Calculated properties

## amorphous 75.3SiO₂–17.6Al₂O₃–7.1TiO₂ (mol%)
a learned potential results
mass per unit volume: 2.358 g cm⁻³
number density (ρ_N): 69.15 atoms/nm³
coordination number averaged over all cations: 4.087

## amorphous Zn65In22Al13 oxide
r2SCAN+rVV10 results
remark: a learned potential made the glass
density (d): 5.528 g cm⁻³
tensile modulus: 96.6 GPa
average number of nearest neighbors per cation: 4.41
average bond distance: 1.998 angstrom
energy of formation: -1.84 eV/atom

## a-In₀.₇Ga₀.₁₆W₀.₁₄O₁.₇₁
r2SCAN with HSE06's shift results
remark: a learned potential made the glass
calculated optical gap E_opt from Tauc extrapolation: 2.96 eV
n(633 nm): 2.076

## a-Si₀.₅₇Y₀.₃₈Al₀.₀₅O₁.₇₈₅
r2SCAN with HSE06's shift results
remark: a learned potential made the glass
calculated optical gap E_opt from Tauc extrapolation: 6.39 eV
n(633 nm): 1.701

## a-Si₀.₄₇Al₀.₂₉Li₀.₁₇Ba₀.₀₇O₁.₅₃
r2SCAN with HSE06's shift results
remark: a learned potential made the glass
calculated optical gap E_opt from Tauc extrapolation: 6.30 eV
n(633 nm): 1.570

## a-Sb₁₈Si₁₅Te₆₇
a learned potential results
mass per unit volume: 5.151 g cm⁻³
number density (ρ_N): 27.79 atoms/nm³
mean coordination number ⟨r⟩: 2.709

## a-Si₀.₇₅Zn₀.₁₆B₀.₀₉O₁.₇₉₅
r2SCAN meta-GGA results
remark: a learned potential made the glass
ε_s: 4.82

## a-ZrHfAlOxNy (Zr:Hf:Al = 40:32:28, O:N = 83:17)
r2SCAN+rVV10 results
remark: a learned potential made the glass
density (d): 6.456 g cm⁻³
tensile modulus: 151 GPa
average number of nearest neighbors per cation: 5.76
average bond distance: 2.067 angstrom
energy of formation: -3.19 eV/atom

## amorphous Zr39Ti32La29 oxide
r2SCAN meta-GGA results
remark: a learned potential made the glass
ε_s: 25.3

## a-SiHfLaOxNy (Si:Hf:La = 35:34:31, O:N = 71:29)
r2SCAN meta-GGA results
remark: a learned potential made the glass
ε_s: 18.0

## a-Ta₀.₈₁Sr₀.₁₂Mg₀.₀₇O₂.₂₁₅
r2SCAN meta-GGA results
remark: a learned potential made the glass
ε_s: 18.5

## a-Sb₂₇Se₇₃
r2SCAN+rVV10 results
remark: a learned potential made the glass
mean coordination: 2.41
energy of formation: -0.0818 eV/atom

## a-Zn₀.₇₅W₀.₁₄In₀.₁₁O₁.₃₃₅
r2SCAN meta-GGA results
remark: a learned potential made the glass
ε_s: 14.3

## a-As₆Ge₄₀Se₅₄
r2SCAN+rVV10 results
remark: a learned potential made the glass
density (d): 4.562 g cm⁻³
tensile modulus: 23.4 GPa
mean coordination: 2.86
average bond distance: 2.441 angstrom
energy of formation: -0.143 eV/atom

## a-As₁₃Sb₃₂Te₅₅
r2SCAN with HSE06's shift results
remark: a learned potential made the glass
n(1550 nm): 4.961

## a-Hf₀.₇₂Mg₀.₂₃Nb₀.₀₅O₁.₇₉₅
r2SCAN meta-GGA results
remark: a learned potential made the glass
ε_s: 18.0